monoclinic Cr2 Se4 V1 (C2/m) | r2SCAN | electron mass (along b) 1.1 m_e | electron mass (at 27° from the normal to the ab plane) 1.4 m_e | electron mass (at 8° from [10−1]) 3.3 m_e
hexagonal Cl4 H2 Sc1 Y1 (P-6m2) | r²SCAN+rVV10 | electron mass (in the ab plane) 2.6 m_e
CoP4O12 (P-1) | r²SCAN+U | electron mass (at 28° from [110]) 12 m_e
LiTeO2Cl (P21/m) | r²SCAN+rVV10 | electron mass (along b) 0.48 m_e | electron mass (at 5° from [10−1]) 1.5 m_e | electron mass (at 4° from [101]) 3.0 m_e
C4H7Cl3O (P21/c) | r²SCAN+rVV10 | electron mass (at 8° from the normal to the bc plane) 1.1 m_e | electron mass (at 8° from c) 1.3 m_e | electron mass (along b) 8.4 m_e
SrAl2TiO6 (C2/c) | r2SCAN | electron mass (at 20° from the normal to the bc plane) 10 m_e | electron mass (along b) 35 m_e
rhombohedral Hg1 K2 O8 S2 (R-3m) | r2SCAN | electron mass (in the ab plane) 0.44 m_e | electron mass (along c) 1.4 m_e
monoclinic Cs2 S3 Th1 (C2/m) | r²SCAN+rVV10 | electron mass (at 6° from the normal to the bc plane) 0.90 m_e | electron mass (along b) 0.92 m_e | electron mass (at 6° from c) 1.4 m_e
tetragonal Ba4 Co2 I5 S4 (I4/m) | r²SCAN+rVV10 | electron mass (along c) 4.2 m_e
triclinic C18 F16 (P-1) | r²SCAN+rVV10 | electron mass (at 5° from a) 43 m_e
triclinic Ga1 Se2 (P1) | r²SCAN+rVV10 | electron mass (at 17° from [11−1]) 0.15 m_e | electron mass (at 16° from [1−1−1]) 0.71 m_e | electron mass (at 19° from [101]) 0.84 m_e
trigonal Ge2 O9 Sr3 Ti1 (P-3m1) | r2SCAN | electron mass (in the ab plane) 0.82 m_e | electron mass (along c) 1.1 m_e
CaLaCrMoO6 (Pc) | r²SCAN+U | electron mass (at 11° from the normal to the ab plane) 12 m_e | electron mass (along b) 17 m_e | electron mass (at 11° from a) 19 m_e
monoclinic La1 Pu2 Te6 Tl3 (C2/m) | r²SCAN+rVV10 | electron mass (at 3° from a) 6.4 m_e | electron mass (at 3° from the normal to the ab plane) 30 m_e | electron mass (along b) 34 m_e
orthorhombic rubidium polyphosphate (Pnma) | r2SCAN | electron mass (along c) 0.48 m_e | electron mass (along a) 0.53 m_e | electron mass (along b) 0.54 m_e
monoclinic F4 O2 Zn2 (C2/m) | r²SCAN+rVV10 | electron mass (at 20° from the normal to the ab plane) 11 m_e | electron mass (at 20° from a) 28 m_e | electron mass (along b) 29 m_e